First-principles data

Calculations on Cu16Cd7PdSi8Te8S24 [Cm] with r2SCANh yield a formation energy per atom of -0.53 eV/atom.
With r2SCAN, we obtain for Ag8HfNb7O24 [R3] (remark: the magnetic order is undecided) a magnetization M of 0.02 μB/atom.
With r2SCAN, against HSE06's band edges, we obtain for Tl vacancy in TlLaMo2O8 [I-4] an acceptor charge transition level referenced to the VBM of 0.77 eV and a depth of the defect's deepest level from the nearer band edge of 0.77 eV.
Calculations on the HfMo7 (13-1) surface [C2/m] with r2SCAN yield a γ_surf of 3.04 J/m².
With r2SCAN, we obtain for Na2La14Ge7Te8 [R-3m] an area-averaged γ of the equilibrium crystal shape (ECS) of 0.37 J/m², a dominant facet family's share of the equilibrium crystal shape (ECS) area of 53 %, a particle flatness (Wulff model) of 3.02, an elongation of the equilibrium crystal shape of 1 and an energy of formation for a particle 5 nanometres in size of -1.316 eV/atom.
With HSE06, we obtain for CaCu2HfO4 [Pnnm] a calculated band gap of 3.80 eV.
Calculations on the Pt2In3 (01-11) surface [P-3m1] with the study of adsorption in HSE06 (starting from r2SCAN's structures) yield a HSE06 ΔE_ads(H) of 0.04 eV, a HSE06 ΔE_ads(S) of -0.23 eV and an E_ads(H) − E_ads(S) (HSE06) of 0.27 eV.
With r2SCANh, we obtain for PbCu16In8B7HSe31 [P1] a magnetization M of 0.00 μB/atom.
Calculations on Rb2MgSb4O12 [R-3] with HSE06 yield a calculated band gap of 4.32 eV.
With r2SCAN, we obtain for the Ni5AlGe3 (0001) surface [P6_3/mcm] (no spin) a γ_surf of 1.05 J/m².
With PBEsol, we obtain for ScPt4Zn11 [P4/mmm] a bulk modulus B of 147 GPa.
Calculations on the (20-21) surface of MgHfS2 [P63/mmc] with r2SCAN (remark: may be polar) yield a γ_surf of 0.99 J/m².